Simulation summary

Q: What does rev-vdW-DF2 give for Br_Si in CoSi2(110) (Co/Si-terminated, site depth 3.8 Å)?
A: The Br height above the topmost atoms of the clean surface is -3.73 Å, the deviation of the bromine atom from the regular lattice position is 0.12 Å, the Br–Co nearest-neighbour distance is 2.37 Å, the Br–Si nearest-neighbour distance is 2.75 Å, the net charge on bromine (Bader partitioning) is -0.30 e and the largest atomic displacement in the host lattice is 0.22 Å.